When a neutral vacancy on the Ru sublattice (site 1 of 2) in TiRu2IrO8 [Cmm2] (24-atom cell) is calculated with DFT (LDA), the average outward displacement of the defect's nearest neighbors is 0.138 Å and the largest displacement of a host atom is 0.201 Å.

When AlGaPAs [R3m] is calculated with PET-OMat-S (machine-learned potential), the frequency of the highest optical mode at Γ in the computed cell is 435.6 1/cm.

We ran DFT-r2SCAN on a neutral vacancy on the Se sublattice in a sheet of WSSe (36-atom cell, from the pure elements) and found that its formation energy is 2.61 eV.

We ran PET-OMAD-S (machine-learned potential) on Cd5S2Se2Te [Imm2] and found that its Voigt–Reuss–Hill shear modulus is 15.58 GPa, its Young's modulus E in the Hill approximation is 42.47 GPa, its Hill-averaged Poisson ratio is 0.362, its polycrystalline longitudinal sound velocity is 3.640 km s⁻¹, its transverse wave speed cT in a polycrystalline solid is 1.690 km s⁻¹ and its θD from elastic constants is 187.2 K.

When a sheet of InGaS2 [R3m] (3 layers) is calculated with revPBE+D3(BJ), the hole eff. mass (directional harmonic avg.) is 3.190 mₑ.

We ran PBE+D2 on a (001) surface slab of MgFe2O3 (about 13 Å thick, with Mn for the outermost Fe) and found that its net magnetization is 0.78 μB/atom.

We ran DFT-PBE on a (100)-oriented In3PAs2 surface [Imm2] (4.3 Å film) and found that its ionization potential is 5.10 eV.

When a (010)-oriented InSn surface [C2/m] (6.8 Å film) is calculated with WC, the near-Fermi-level density of states (DOS, window half-width ≈ 0.2 eV) is 0.471 states/eV per atom.

When a (100)-oriented Mg2SnO4 surface [Pbam] (10.4 Å film) is calculated with DFT-HSE06, the theoretical minimum direct band gap is 3.406 eV.

We ran DFT-PBE on ZrTaC2 [R-3m] and found that its near-Fermi-level density of states (DOS, window half-width ≈ 0.4 eV) is 0.282 states/eV per atom.

When C substituting for N (next to 6 Sc) in Sc4InN5 [C2/m] (1 in 15) is calculated with DFT-PBEsol, the cell parameter a is 10.55 Å, the b is 3.202 Å, the unit cell dimension c is 7.814 Å, the average nearest-neighbor distance at the 6-coordinate dopant site is 2.272 Å and the relative variation of the volume per atom is 0.743 %.

We ran DFT-PBE on a (110)-oriented zinc-blende GaAs surface (4.1 Å film) and found that its surface energy σ is 0.44 J/m². Measurements on it find a surface energy of 0.76 J/m² (single crystal, (110) face, double cantilever beam).

We ran PBE0@PBE on a (100)-oriented K2S3 surface [Cmc2_1] (14.3 Å film) and found that its ionization potential is 5.80 eV.

We ran rev-vdW-DF2 on Fe2SeTe [P4mm] and found that its near-Fermi-level density of states (DOS, window half-width ≈ 0.2 eV) is 0.783 states/eV per atom, its mean magnitude of the group velocity on the Fermi surface is 2.643 10⁵ m/s, its spin polarisation near the Fermi level is 0.82 % and its largest local magnetic moment (spin contribution) is 1.745 μ_B.

We ran PBE+D3(BJ) on a (0001)-oriented rhombohedral In2O3 surface (4.8 Å film) (remark: doubtful: it includes the strain energy of another functional's geometry) and found that its surface energy σ is 1.41 J/m².

When the (010) surface of CoAgAs4 [P21/c] (6.0 Å film) is calculated with DFT-PBEsol, the near-Fermi-level density of states (DOS, window half-width ≈ 0.2 eV) is 0.276 states/eV per atom.